Simulation summary

PBEsol predicts that NiPtSi₄ [R-3m] has a volume per atom of 14.6 Å3/atom.
PBEsol predicts that Ag₄CuInSn₂ [Pm] (-3% biaxial strain in the (010) plane) has a volume per atom of 19.2 Å3/atom.
PBEsol predicts that Ni₂O₄Zn [I4₁/a] has an average DOS within approximately ±0.4 eV of the Fermi level of 0.534 states/eV per atom, a spin polarization near E_F of 81.00 % and a largest atomic spin magnetic moment of 0.747 μB.
MACE-MPA-0 (machine-learned potential) gives Hf₂NbO₈Ti [P2] (-0.75% uniaxial strain along [010]) an energy relative to the unstrained structure of 0.263 meV/atom and a uniaxial tensile stress (negative in compression) of -0.822 GPa.
PBEsol gives Hf₂O₈TaZr [Amm2] (-4.5% uniaxial strain along [010], other dimensions held) (remark: doubtful: the average over energy may be far from the value at the Fermi level itself, and can even change the other way) an average DOS within approximately ±0.4 eV of the Fermi level of 0.332 states/eV per atom.
r2SCAN predicts that CrO₇ReSr₃ [I4mm] has a largest atomic spin magnetic moment of 2.680 μB.
r2SCAN predicts that HfO₃SeZr [Pmm2] has a volume per atom of 16.1 Å3/atom.
RPBE gives Mo₅Nb [Cmmm] (+1% biaxial strain in the (001) plane) an average DOS within approximately ±0.2 eV of the Fermi level of 0.543 states/eV per atom.
r²SCAN+D3(BJ)-ATM predicts that AsIn₃Sb₂ [Imm2] (+2.25% biaxial strain in the (001) plane, other dimensions held) has an energy relative to the unstrained structure of 10.56 meV/atom and an average in-plane normal stress (+ tensile, − compressive) of 2.204 GPa.
PBE predicts that α-nickel monosulfide [P6₃/mmc] (+2.4% biaxial strain in the (0001) plane) has a lowest optical phonon frequency at Γ (imaginary shown as negative) of 45.05 cm⁻¹.
PBE0@PBE gives KMgSb [P4/nmm] (on the lattice of KMgBi) a theoretical smallest direct gap of 2.413 eV.
EAM (force field) predicts that CoAg2Al [R-3m] has a G_VRH of 44.59 GPa, a Hill Young's modulus E_H of 120.4 GPa, an elastic tensor component C11 of 206.2 GPa, an elastic tensor component C12 of 105.5 GPa, an elastic tensor component C13 of 92.54 GPa and an elastic tensor component C33 of 212.3 GPa.